Computed values

tetragonal FePPt5 in P4/mmm by r2SCAN -> resistivity times mean free path along worst axis 40.4 ×10⁻¹⁶ Ω m²
orthorhombic Te4TiZr3 in Pmn2_1 by r2SCAN -> volume 24 Å³ per atom
CsCaTiCl6 in C2 by HSE06 -> computed band gap 2.8 eV
orthorhombic BrScSe in Pmmn by r²SCAN+rVV10 -> elastic constant (C44) 15.0 GPa, elastic constant (C55) 11.0 GPa, elastic constant (C66) 28.3 GPa
trigonal SZn in P3m1 by r2SCAN -> energy above hull 0.0 meV/atom, cohesive energy 3.19 eV/atom, density 4.13 g/cm³ [experiment: SZn (phase not stated): cohesive energy 145.8 kcal/mol (atomization energy per formula unit); SZn (wurtzite 2H, P63mc): density 4.09 g/cm³ (X-ray density)]
hexagonal Ca6CuSb2 in P-62m by r²SCAN+rVV10 -> plasma frequency 1.61 eV, rms Fermi velocity 5.06 ×10⁵ m/s, resistivity times mean free path 103 ×10⁻¹⁶ Ω m², lowest plasma frequency 0.39 eV, highest plasma frequency 2.74 eV, resistivity times mean free path along best axis 37.7 ×10⁻¹⁶ Ω m²
Ca5Mg3 in P4/mmm by r2SCAN -> shear modulus 14.2 GPa, Young's modulus 35.4 GPa, Poisson ratio 0.25, density 1.65 g/cm³, hydrostatic bulk modulus 23.5 GPa, universal anisotropy index 2.5
hexagonal Cu6Hf2Mg in P6/mmm by r2SCAN -> resistivity times mean free path along worst axis 14.6 ×10⁻¹⁶ Ω m²
Sr3GaGe3 in C2/m by r2SCAN -> mean Bader charge (Sr) 1.31 e, mean Bader charge (Ga) -0.23 e, mean Bader charge (Ge) -1.24 e
V2O3F3 in P1 by r²SCAN+U -> mean Bader basin volume (V) 6.7 Å³, mean Bader basin volume (O) 14.5 Å³, mean Bader basin volume (F) 13.5 Å³
orthorhombic AsDyPd in Pnma by r2SCAN -> field gradient Vzz (As) 11.5 ×10²¹ V/m², field gradient's asymmetry (As) 0.34, quadrupole coupling size (As) 86.5 MHz, highest NQR line (As) 44.1 MHz
Fe4(C2O4)(PO4)2·2H2O in P21/c by r²SCAN+U+rVV10 -> electrons per atom (filled shells, Fe 3d) 6.2, band centre from the valence band top (filled shells, Fe 3d) -3.24 eV, electrons per atom (filled shells, H 1s) 0.4, band centre from the valence band top (filled shells, H 1s) -8.64 eV, electrons per atom (filled shells, C 2p) 1.5, band centre from the valence band top (filled shells, C 2p) -7.19 eV